Calculated properties

compound	case	theory	remark	result
InGaZnO4 (amorphous, low density, 4.75 g/cm³)	O atom (bonded to 2 Ga and 2 Zn at 1.91 to 2.10 Å), quenched, defect-free, sample ID 5	LAK on r2SCAN geometries	such values missed their lab check; a learned potential made the glass	quadrupole coupling C_Q of ¹⁷O -2.85 MHz
P at the fcc Rh Σ5 (210)[001] symmetric tilt GB	Γ = 1/0.81 atoms/nm²	RPBE	only its sign in r2SCAN was checked against measurements	Rice-Wang change in the work of separation per solute atom (negative if embrittling) (solute at its most stable site on either fracture surface) -0.59 eV
CO loss from Mo(CO)6* to give Mo(CO)5* and CO* on Mo(110) with a pre-existing adlayer of 9.1 CO per nm²	surface cell area 1.75 nm²	harmonic transition-state theory on r2SCAN+rVV10//rev-vdW-DF2	the same calculation in rev-vdW-DF2 missed its lab check on clean surfaces' barriers; may be too fast, as any rise to the separated fragments isn't counted	log10 of the forward rate constant in s⁻¹ (200 °C) 5.6; log10 of the forward rate constant in s⁻¹ (300 °C) 6.9; log10 of the forward rate constant in s⁻¹ (400 °C) 7.9; log10 of the reaction probability per collision from the gas (300 °C, if the layer doesn't block it) 0.0
Si-terminated MnP-type RhSi(011) with an adlayer of CHC (axes b < a < c)	surface cell area 1.58 nm²	optB88-vdW//rev-vdW-DF2	not checked against measurements; the surface itself rearranges; at best metastable in rev-vdW-DF2	mean formation energy per adsorbate (12.6 per nm², against CH4(g) and H2(g)) 4.25 eV